Simulation summary

Formula & Space group & Case & Theory & Remark & Principal ²⁷Al hyperfine value (smallest in size) [MHz] & Principal ²⁷Al hyperfine value (middle in size) [MHz] & Principal ²⁷Al hyperfine value (largest in size) [MHz] \\
\hline
wurtzite AlN & P63mc, No. 186 & zirconium on the aluminum site paired with an interstitial hydrogen atom (Zr(Al)–H(i)), charge -1, spin 1/2, about Cs symmetry, nucleus: Al with 4 N at 1.83 to 1.91 Å, 5.31 Å from the atom with the most spin & HSE06 hybrid DFT & the isotropic part lacks core polarization & 18.1 & 18.1 & 20.9 \\
alpha-Al2O3 & R-3c & Os on Al's site, charge +2, spin 3/2, about C3 symmetry, nucleus: Al with 6 O at 1.84 to 1.98 Å, 3.52 Å from the atom with the most spin, mean of 3 alike & HSE06 hybrid DFT & the isotropic part lacks core polarization & 0.86 & 0.95 & 2.71 \\